{"formula": "orthorhombic ordered Si0.5Ge0.5O2", "sg": "Cmmm", "case": "neutral O vacancy (next to 2 Ge and 1 Si), supercell of 24 atoms", "xc": "HSEsol", "calculated widest gap in the density of states around E_F [eV]": 3.418, "calculated HOMO-LUMO gap [eV]": 3.418}
{"formula": "hexagonal Ag3Te (silver telluride)", "sg": "P63/mmc", "case": "(0001) surface, 7.1 Å slab", "xc": "DFT-LDA", "vacuum work function [eV]": 4.58}